Task: estimate the r2SCAN meta-GGA result for an added fluorine atom in amorphous Hf$_{41}$Si$_{11}$N$_{48}$ (single model, ground-state site, neighbours Hf (2.10 Å), Hf (2.15 Å), N (2.67 Å), ZPE not included) (remark: not checked against measurements; a learned potential made the glass).
Answer: solution energy per atom at the energetically most favourable site, relative to F$_{2}$(g) -6.05 eV